Computed values

magnesium gold phosphide (MgAu4P2) (space group P4_2/mnm) by PBEsol -> cell volume per atom 17.9 Å3/atom
Cd8S6TeSe (space group Pm) by SevenNet-0 (machine-learned potential) (remark: without LO-TO splitting) -> top zone-centre optical mode 255 cm-1